r²SCAN + spin-orbit coupling predicts that Pt2MnSi (Cmcm) has an orbital moments (spins along c, Mn) of 0.020 μB, an orbital moments (spins along a, Pt) of 0.011 μB, an orbital moments (spins along a, Mn) of 0.036 μB and an orbital moments (spins along a, Si) of -0.007 μB.